| formula | space group | system | functional | remark | result |
|---|---|---|---|---|---|
| trigonal Co$_2$Ni$_7$ | P-31m | - | DFT-r2SCAN | - | bulk modulus K 223 GPa |
| orthorhombic Sc$_4$Ni$_3$Ir(010) | Pmmm | spin polarisation off | DFT-r2SCAN | - | surface energy 1.6 J/m² |
| gamma-Nb$_5$Si$_3$ | - | $\mathrm{C_{i}}$ defect | DFT-r2SCAN | - | interstitial carbon binding energy 2.91 eV; ΔV on adding one C atom 0.0 Å^3; change in the cell's net magnetic moment due to a single carbon interstitial 0.00 μB |
| monoclinic Tm$_2$Co$_3$Si$_5$ | C2/c | - | DFT-r2SCAN | - | density 7.63 g/cm³; formation energy with respect to competing phases -22 meV per atom; density of states at the Fermi level 0.37 per eV per atom |
| Zn7Mo6O24 | P-1 | - | r²SCANh | - | theoretical energy gap 1.4 eV |
| beta-GeS$_2$ | P2$_1$/c | $\mathrm{Sb_{Ge}}$ defect | the study of a defect (r²SCAN+rVV10, against HSE06's band edges) | - | defect formation energy at mid-gap under the most favorable growth conditions 1.16 eV |
| CrB-type ThCo | - | - | DFT-r2SCAN | - | ΔH$_f$ -0.2 eV per atom |
| tetragonal YZr$_2$N$_3$ | I4/mmm | isolated Li impurity | DFT-r2SCAN | - | enthalpy of solution of Li -1.11 eV; ΔH$_{sol}$(Li) at saturation -0.01 eV; V(cell with one Li solute) − V(pristine cell) -0.9 Å^3 |
| tetragonal SrInBi | P4/nmm | - | r²SCAN+rVV10 | - | volume 36 Å3/atom |
| trigonal Sc$_3$Mg$_2$Os(0001) | P-3m1 | - | DFT-r2SCAN | - | surface energy 1.1 J/m² |
| cubic TcSi$_{15}$C$_{16}$ | I-43m | - | DFT-r2SCAN | the magnetic order is undecided | largest atomic magnetic moment 0.56 μB; magnetisation μ$_{0M}$ 0.04 T; energy by which FM order is favored over the best competing order 0.0 meV per magnetic atom |
| Zr$_3$AlC$_2$ MAX phase | P6$_3$/mmc | - | DFT-r2SCAN | - | area fraction of {0001} facets in the Wulff shape 19.2 % |
| NiIr3 | I4/mmm | - | DFT-r2SCAN | - | bulk modulus K 330 GPa |
| RbCeTe2 | R-3m | - | r²SCAN+rVV10 | - | particle elongation (Gibbs–Wulff construction) 1; flatness of the crystal's equilibrium form 1.01; weighted surface energy of the Wulff shape 0.391 J/m²; E$_{form}$ (5 nm NP) -1.526 eV per atom |
| tetragonal Cd$_4$TeSe$_2$S(110) | I-42m | against: CdTe | r²SCAN+rVV10 | - | VBM depth below vacuum (semi-local functional) 5.88 eV; semilocal electron affinity χ = E$_{vac}$ − E$_C$ 4.80 eV |
| monoclinic Bi$_2$Te$_2$O$_7$ | C2/m | - | DFT-r2SCAN | - | self-trapped electron level depth 1.95 eV; self-trapping energy E$_{ST}$ for electrons 0.47 eV |